First-principles data

Q: What does PBEsol give for migration of the Na interstitial in 3C-silicon carbide [#216] (path: the lowest for long-range travel, charge +1) (remark: not checked against measurements)?
A: The migration energy is 1.86 eV, the migration volume (positive if pressure raises the barrier) is 1.0 Å^3, the strain derivative of the migration barrier for biaxial strain in the (001) plane (tensile positive) is -17 meV/%, the minimum strain derivative of the migration barrier over orientations, uniaxial stress along [110] (tensile strain positive) is -83 meV/% and the upper limit over orientations of the slope of hopping barrier versus tensile strain, uniaxial loading along [110] is 65 meV/%.

Q: What does r2SCAN give for the Ru vacancy on Ru/Si-terminated Pnma Ru2Si(010) (unreconstructed) (remark: this method missed its lab check on pure metals' adatoms; a lower path may exist; may include the magnetism of the slab's underside; uses lower magnetic states in which it wasn't relaxed; this ideal face wouldn't be stable in equilibrium)?
A: The hopping barrier along [100] is 1.55 eV, the sum of formation and migration energies for diffusion along [100], stoichiometric composition at 300 °C is 2.30 eV, the migration energy Em for motion across [100] is 2.22 eV, the diffusion activation energy normal to [100], including the defect formation energy, for the stoichiometric crystal at 300 °C is 2.98 eV and the migration barrier across [100] relative to the lowest metastable state on the path is 2.12 eV.

Task: estimate the r2SCAN result for vacancy-assisted Mo migration in Ti (titanium) [#194] (substitutional on the Ti site, paired with V_Ti) (remark: not checked against measurements; a lower path may be missing).
Answer: migration energy for three-dimensional diffusion 0.39 eV and highest transition-state energy among the impurity hops, referenced to the ground-state impurity–vacancy complex 0.39 eV

Q: What does RPBE give for the vacancy left by removing one Si atom from the Si-terminated (10-12) surface of C40 TaSi2 (non-reconstructed surface, lowest-γ termination) (remark: the same calculation in r2SCAN missed its lab check on pure metals' adatoms; uses lower magnetic states in which it wasn't relaxed; this ideal face wouldn't be stable in equilibrium)?
A: The hopping barrier along [010] is 0.36 eV and the sum of formation and migration energies for diffusion along [010], stoichiometric composition at 300 °C is 1.10 eV.

Task: estimate the RPBE result for the Rh self-interstitial diffusing along a grain boundary in CsCl-type RhAl (Σ5 symmetric tilt, (310) plane, [001] axis) (remark: not checked against measurements; a path might leave an antisite behind; may depend on the cell's width).
Answer: migration barrier Em, [1-30] direction 3.78 eV, lowest-direction migration energy relative to bulk 1.34 eV and migration barrier in the easiest direction minus the bulk's, plus the segregation energy -4.64 eV

Task: estimate the HSE06 on r2SCAN geometries result for W migration by the interstitial mechanism in Ti2N [P42/mnm] (remark: not checked against measurements; a hybrid on so coarse a k-mesh is unreliable in a metal).
Answer: activation energy for migration in the [110] direction 0.79 eV

Q: What does r2SCAN give for Lu_ad on Lu-terminated C15-Al2Lu(100) (non-reconstructed surface, lowest-γ termination) (remark: this method missed its lab check on pure metals' adatoms; its lowest form is Lu on Al's site plus Al adatom; uses lower magnetic states in which it wasn't relaxed; this ideal face wouldn't be stable in equilibrium)?
A: The migration energy barrier ΔEm for the slower of two perpendicular axes in the surface plane is 1.44 eV, the activation energy of diffusion, formation plus migration (along the slower of two perpendicular surface axes, stoichiometric crystal at 300 °C) is 1.91 eV, the migration barrier counted from the lowest metastable state on its path (along the slower of two perpendicular surface axes) is 0.91 eV, the migration barrier Em along the faster of two orthogonal in-plane axes is 1.09 eV, the activation energy of diffusion, formation plus migration (along the faster of two perpendicular surface axes, stoichiometric crystal at 300 °C) is 1.56 eV and the migration barrier counted from the lowest metastable state on its path (along the faster of two perpendicular surface axes) is 0.55 eV.

Task: estimate the PBEsol result for the Al vacancy on the Al/Zr-terminated (110) surface of L1_2 Zr3Al (non-reconstructed surface, lowest-γ termination) (remark: the same calculation in r2SCAN missed its lab check on pure metals' adatoms; a lower path may exist; this ideal face wouldn't be stable in equilibrium).
Answer: hopping barrier along [001] 1.31 eV

Task: estimate the r2SCAN result for diffusion of the Co self-interstitial along the coincidence interface of B20 CoSi(001) with bcc Ta(110) (6:15 coincidence cell, rotation angle 1°, Ta strained by 2.7% and -3.2%) (remark: this method missed its lab check; an idealized interface; a path might leave an antisite behind; the host has moments that may be an artifact; not relaxed in its magnetic state; the interface was relaxed in a higher electronic state).
Answer: migration barrier Em, [100] direction 2.72 eV, migration barrier Em, [010] direction 2.93 eV, lowest-direction migration energy relative to bulk 1.33 eV and migration barrier in the easiest direction minus the bulk's, plus the segregation energy -2.86 eV

Q: What does RPBE on r2SCAN geometries give for Cu migration by the vacancy mechanism in MoN [Pnma] (on Mo's site, paired with a vacancy of Mo, axes b < c < a) (remark: not checked against measurements; the perfect host can distort, which makes this less sure; a structure wasn't relaxed in its final electronic state; activation energies built on it missed their lab check)?
A: The activation energy for migration in the [010] direction is 2.59 eV, the upper bound on Em for in-plane migration in (100) is 2.78 eV, the upper bound on the barrier to 3D long-range migration, Em is 3.04 eV and the highest transition-state energy among the impurity hops, referenced to the ground-state impurity–vacancy complex is 2.59 eV.

Task: estimate the PBEsol on r2SCAN geometries result for Ga migration by the vacancy mechanism in NiSi [Pnma] (on Si's site, paired with a vacancy of Si, axes b < a < c) (remark: not checked against measurements; an upper bound; activation energies built on it missed their lab check).
Answer: activation energy for migration in the [010] direction 1.60 eV, upper bound on the barrier to 3D long-range migration, Em 1.65 eV and highest transition-state energy among the impurity hops, referenced to the ground-state impurity–vacancy complex 0.59 eV

Task: estimate the RPBE on r2SCAN geometries result for vacancy-assisted Cu migration in VN (vanadium nitride) [#187] (on the V sublattice, in a pair with one V vacancy) (remark: not checked against measurements; a structure wasn't relaxed in its final electronic state; activation energies built on it missed their lab check).
Answer: in-plane migration barrier, (001) plane 2.26 eV, upper bound on the barrier to 3D long-range migration, Em 2.88 eV and highest transition-state energy among the impurity hops, referenced to the ground-state impurity–vacancy complex 1.20 eV

Q: What does r2SCAN give for Zn migration by the interstitial mechanism in diamond cubic Si [Fd-3m] (path: the lowest for long-range travel, charge 0)?
A: The migration energy is 0.89 eV.

Task: estimate the r2SCAN result for diffusion of the Si vacancy along the coincidence interface of Si-terminated CoSi2(111) with β-Si3N4(0001) (4:1 heterointerface supercell, azimuthal angle 0°, misfit strain of -1.2% and -1.2% accommodated in Si3N4) (remark: this method missed its lab check; an idealized interface).
Answer: migration barrier Em, [-101] direction 1.42 eV, migration barrier Em, [1-21] direction 1.42 eV, lowest-direction migration energy relative to bulk -0.49 eV and migration barrier in the easiest direction minus the bulk's, plus the segregation energy -0.96 eV

Task: estimate the r2SCAN result for migration of the C interstitial in cubic yttrium oxide (path: the lowest for long-range travel, charge +4) (remark: not checked against measurements).
Answer: migration energy 2.05 eV

Task: estimate the RPBE result for migration of the B interstitial in C54 titanium disilicide [#70] (path: the lowest for long-range travel along one line) (remark: not checked against measurements).
Answer: migration energy 1.61 eV, migration volume (positive if pressure raises the barrier) 5.2 Å^3, strain derivative of the migration barrier for biaxial strain in the (001) plane (tensile positive) -119 meV/% and strain sensitivity of the diffusion (migration) barrier, ∂Em/∂ε, uniaxial stress along [100], tension positive -44 meV/%